{"compound": "α-Al2O3", "space_group": "R-3c", "system": "N on O's site next to interstitial Cu, charge -1, spin 1/2, about C1 symmetry, nucleus: N with 4 Al at 1.86 to 2.01 Å and 1 Cu at 1.93 Å, part of the defect, 3.79 Å from the atom with the most spin", "method": "DD-PBE0 on HSE06 geometries", "remark": "this charge is never the stable one", "isotropic hyperfine parameter A_iso of ¹⁴N [MHz]": 3.67, "dipolar hyperfine coupling T of ¹⁴N (A∥ = A_iso + 2T) [MHz]": 0.60, "¹⁴N quadrupole coupling constant e²qQ/h [MHz]": -0.53, "atomic spin population (Voronoi partitioning) [electrons]": 0.006}